When the reaction Ti-O + H2 → Ti-H + H-O of one molecule with one Ti-O bond in amorphous phase of SrTiO3 (at one 1.74 Å bond picked as typical, with the attacked Ti bonded to 5 O, and the leaving O to 1 Ti and 3 Sr at angles of 111°, 127° and 142° to the bond, with the molecule beside it, before it reacts) is calculated with r2SCAN+rVV10 (remark: a learned potential made the glass; other bonds change too), the attacked-Ti Bader charge is 2.26 e, the AIM charge on the departing oxygen atom is -1.20 e, the partial charge (Bader) on the attacking H of the molecule is 0.05 e and the transferred-H Bader charge is -0.09 e.